DFT results

Calculations on FePt6Ni intermetallic in P4/mmm, tetragonal with WC yield a net magnetization of 0.60 μB per atom. Calculations on CrPt4Cu3 intermetallic in I4/mmm, tetragonal with DFT-PBEsol yield a net magnetization of 0.33 μB per atom. Calculations on Ca2FeO3Cl in P4/nmm, tetragonal with rev-vdW-DF2 yield a net magnetization of 0.59 μB per atom. Calculations on MnCo4Ga3 intermetallic in Pmmm, orthorhombic (ε_biax = +1.6% in the (100) plane) with N12 yield a net magnetization of 0.58 μB per atom. Calculations on the calcium iron silicide CaFe2Si2 in I4/mmm, tetragonal (under uniaxial strain of -1% in the [001] direction) with DFT-HSE06 yield a net magnetization of 0.46 μB per atom. Calculations on the radium lanthanum osmium oxide Ra2LaOsO6 in Fm-3m, cubic ((001)-plane biaxial strain: +3%, cell clamped out of plane) with DFT-HSE06 yield a net magnetization of 0.30 μB per atom. With PBEsol+U, we obtain for the chromium aluminum fluoride CrAlF6 in P4/mmm, tetragonal (↑↑↓ spin order) a net magnetization of 0.12 μB per atom. When Ni3Fe (Cu3Au type, Pm-3m) is measured, the saturation moment per atom is 1.2 μB (ordered, approximate). Calculations on Ni3Fe intermetallic in I4/mmm, tetragonal with DFT-r2SCAN yield a net magnetization of 1.27 μB per atom. Measurements on BiFeO3 (perovskite) find a saturation moment per atom of 0.01 μB (in a saturating field, 5 K, weak ferromagnetism of canted antiferromagnet, epitaxial film, SQUID magnetometry). Calculations on bismuth iron oxide in P4mm, tetragonal (under uniaxial strain of -1.2% in the [110] direction) with r²SCAN+rVV10 yield a net magnetization of 0.00 μB per atom. With DFT-r2SCAN, we obtain for CoNi2Sn intermetallic in P4/mmm, tetragonal (using the RhNi2Sn cell parameters) a net magnetization of 0.49 μB per atom. Calculations on Ti6Co5Ir intermetallic in Immm, orthorhombic (+2% strain along the [010] axis, no transverse cell relaxation) with DFT-HSE06 yield a net magnetization of 0.45 μB per atom. Calculations on the lead rhodium fluoride PbRhF6 in R-3m, rhombohedral with DFT-HSE06 yield a net magnetization of 0.12 μB per atom. Calculations on MnAu2Ga intermetallic in Pmmm, orthorhombic with DFT-HSE06 yield a net magnetization of 0.00 μB per atom. Calculations on MnCoPd2Ni8 intermetallic in P-1, triclinic (ε_biax = +2.4% in the (001) plane) with DFT-r2SCAN (remark: doubtful: the run may have ended in a false, metastable or unconverged electronic or spin state) yield a net magnetization of 1.04 μB per atom. Calculations on mercury chromite in I41/amd, tetragonal (ε_biax = -3% in the (100) plane) with DFT-HSE06 yield a net magnetization of 0.00 μB per atom. With vdW-DF2, we obtain for Sc2CrPt9 intermetallic in P4/mmm, tetragonal a net magnetization of 0.19 μB per atom.